Calculated properties

Compound, System, Method, Bader charge of In (ground state) [e], "Bader charge of In (with the core hole, counting its charge) [e]"
bare bixbyite In2O3(111), "surface In atom (bonded to 5 O, and to N of the adsorbate; 1.0 Å below the adsorbate-free surface's top heavy atom; one of 2 alike) beside intact adsorbed SiMe2(NMe2)2, coverage 0.56 per nm²", r2SCAN on r2SCAN+rVV10 geometries, 1.91, 2.32